Simulation summary

1. Ti7MoC4 (R3m), neutral vacant Ti site (site 2 of 3), 24-atom supercell, elemental reference states: r²SCAN defect formation energy 4.35 eV
2. CaZnSn (F-43m), neutral vacant Zn site, 24-atom supercell, elemental reference states: r²SCAN+SOC defect formation energy 0.48 eV